First-principles data

an interstitial N2 molecule in amorphous In-Ga-Zn oxide (In:Ga:Zn = 2:1:2), at a site beside a void where it rests at charge 0 as an N2 molecule, with N bonded to In at 2.48 Å, and N bonded to Zn at 2.38 Å, Fermi level at the conduction band minimum, against N2 gas | HSE (remark: a learned potential made the glass; not checked against measurements; without dispersion; one site in one model; includes a lasting rearrangement of the glass) | E_form, charge state 0 1.56 eV
2H-MoS2 (P63/mmc) with Re on 12.5% of the Mo sites (2.3×10²¹ cm⁻³), bulk layered crystal, periodic array of neutral dopants, at the undoped r2SCAN+rVV10 lattice, no spin-orbit coupling | r²SCAN on r²SCAN+rVV10 geometries (remark: the same calculation in HSE06 missed its lab check; the sampled k-points may miss some valleys) | electron conductivity effective mass 0.736 m_e | unscreened plasma energy ħω_p 2.08 eV
the gas-phase ion-pair formation e⁻ + GaH2(OMe) → GaH2⁺ + OCH3⁻ + e⁻ | r²SCAN-D4//ωB97X-D3(BJ) (remark: not checked against measurements) | thermochemical threshold E_th(0 K) 9.57 eV
monoclinic IGZO (space group P2/m, #10), (V_In–Al_Zn) defect complex, Ga and Zn ordered in rows, charge -2, on the In site with 6 O at 2.15 to 2.21 Å, atom: Al with 4 O at 1.75 to 1.83 Å, part of the defect | r²SCAN ΔSCF (remark: such values missed their lab check, which had only other elements) | Al 2p core-level shift with respect to Al_Ga in the 0 charge state -0.39 eV | initial-state Al 2p binding-energy shift with respect to the Al_Ga defect with charge 0 -0.41 eV | final-state component of the Al 2p CLS (vs. Al_Ga with q = 0) 0.02 eV
Li–Ta pair (neutral atoms, isolated), lowest state identified, atoms colliding head-on, vs. initial relative kinetic energy | scalar-relativistic LDA (remark: not checked against measurements) | distance of closest approach r_0 at E = 300 eV 0.529 Å | distance of closest approach r_0 at E = 1000 eV 0.3467 Å | distance of closest approach r_0 at E = 3000 eV 0.2182 Å
MgO (space group Fm-3m), C migration by the vacancy mechanism, path: the lowest for long-range travel, on O's site, paired with a vacancy of O, charge 0 | HSE (remark: a change of spin could lower the barrier; not checked against measurements) | migration barrier E_m 3.95 eV | migration volume (positive if pressure raises the barrier) 8.9 Å3
SiCl2N(CH3)2(a) → SiClN(CH3)2(a) + Cl(a) on CoSi(100)-Co/Si | optB88-vdW//rev-vdW-DF2 (remark: the same calculation in rev-vdW-DF2 missed its lab check) | forward barrier E_a,fwd, referenced to the adsorbed reactant 0.71 eV
breakdown of CH2CNCH2 already adsorbed on copper (111) into CH2CN* and CH2* | r²SCAN+rVV10//rev-vdW-DF2 (remark: the same calculation in rev-vdW-DF2 missed its lab check) | forward barrier E_a,fwd, referenced to the adsorbed reactant 1.44 eV
first intermediate in the aqueous cleavage of the Si-O bond of SiF-O at a corner of the cage Si4O6, whose other corners bear H (a cluster model of SiO2) by HF2⁻, 3 further explicit waters, etchant at 1 mol/L, associative path; at this point: adduct | ωB97M-V/SMD//B3LYP-D4 | Wiberg bond index (WBI) for the Si-O bond to the departing group 0.51 | intrinsic atomic orbital (IAO) charge on the Si center 1.96 e | IAO atomic charge on the departing O atom -1.02 e
silicon, (Cl_i–Te_Si) defect complex, charge +1, C1 but nearly Cs symmetry, local vibrational mode: the only one, mainly a stretch of Si-Cl | PBEsol at r²SCAN's lattice (remark: may depend on the cell's size and k-points) | harmonic frequency ω 521 1/cm
initially clean wurtzite ZnO(10-10) surface after adsorption of 8.9 HCl molecules per nm², surface unit cell of 1.34 nm² | RPBE//r²SCAN+rVV10 (remark: a rebuilt layer, which a real surface needn't reach) | vacuum-level shift ΔE_vac from the unmodified surface, with the slab-interior potential as reference 1.47 eV
Σ13 (431)[-111] STGB in CsCl-type RuAl | GGA-PBEsol (remark: not checked against measurements) | grain boundary energy 1.601 J m⁻²